Calculated properties

TlMo3Se3 [P63/m], (10-10) surface, ending in Se over Tl / DFT (r2SCAN) / tensile surface stress averaged over directions 0.2 N/m
LaOS(311) [Cmce], O2S termination above La4S2 / DFT (r2SCAN) / tensile surface stress averaged over directions 1.0 N/m
Al2As4Eu3(110) [C2/c], Eu termination above As / r²SCAN+rVV10 / tensile surface stress averaged over directions 0.3 N/m
CaGe2Pt(001) [Cmcm], a half-occupied layer of CaGe2 termination above Ge / DFT (r2SCAN) / tensile surface stress averaged over directions 0.6 N/m
Li7Sn2 [Cmmm], (100) surface, ending in 2 Li over Li3Sn / DFT (r2SCAN) / tensile surface stress averaged over directions 0.3 N/m
Al2ErGe2(10-12) [P-3m1], Ge termination above Al / DFT (r2SCAN) / tensile surface stress averaged over directions 3.3 N/m
Ta3AlC [Cmcm], (130) surface, ending in Al over 3 Ta / DFT (r2SCAN) / tensile surface stress averaged over directions 2.9 N/m
FeGa5 [I4/mcm], (110) surface, ending in half a plane of Ga over Ga / DFT (r2SCAN) / tensile surface stress averaged over directions 0.5 N/m
Ba2GaGeN [P21/m], (100) surface, ending in BaN over Ba / r²SCAN+rVV10 / tensile surface stress averaged over directions 1.1 N/m
γ-N3Nb4(100), N3Nb4 termination above N3Nb4 / DFT (r2SCAN) / tensile surface stress averaged over directions 3.9 N/m
CuLa3O6(001) [P2/m], a half-occupied layer of LaO2 termination above La / DFT (r2SCAN) / tensile surface stress averaged over directions 2.3 N/m
AuGa5Te8(100) [C2], a half-occupied layer of Te termination above Ga / r²SCAN+rVV10 / tensile surface stress averaged over directions 0.4 N/m
IrNb(001) [Pmma], Nb termination above 2 Ir / DFT (r2SCAN) / tensile surface stress averaged over directions 2.4 N/m
Cr2Ge2Th(101) [I4/mmm], Ge termination above Cr / DFT (r2SCAN) / tensile surface stress averaged over directions 1.0 N/m
N4Y3Zr(201) [Cmmm], N4Y3Zr termination above N4Y3Zr / DFT (r2SCAN) / tensile surface stress averaged over directions 2.5 N/m
CuRh(SO4)2 [C2/m], (10-1) surface, ending in 3 O over O / DFT (r2SCAN) / tensile surface stress averaged over directions 1.9 N/m
C2H4LiO5P(010) [P21/c], H termination above Li / r²SCAN+rVV10 / tensile surface stress averaged over directions 0.0 N/m
rock-salt AgCl [Fm-3m], (100) surface, ending in AgCl over AgCl / DFT (r2SCAN) / tensile surface stress averaged over directions 0.7 N/m
rubidium tungstate(20-1) [C2/m], Rb termination above O / DFT (r2SCAN) / tensile surface stress averaged over directions 0.2 N/m
AlCo4Mn3(101) [I4/mmm], a half-occupied layer of Al termination above Co / DFT (r2SCAN) / tensile surface stress averaged over directions -0.9 N/m
AuO6Pt2Zn(021) [Cmmm], 2 O termination above O / DFT (r2SCAN) / tensile surface stress averaged over directions 2.4 N/m
R-niobium(V) oxide(001), O termination above Nb / DFT (r2SCAN) / tensile surface stress averaged over directions 2.1 N/m
FePt4(121) [I4/m], FePt4 termination above FePt4 / DFT (r2SCAN) / tensile surface stress averaged over directions 4.2 N/m
scheelite SrWO4 [I41/a], (101) surface, ending in Sr over O / DFT (r2SCAN) / tensile surface stress averaged over directions 0.0 N/m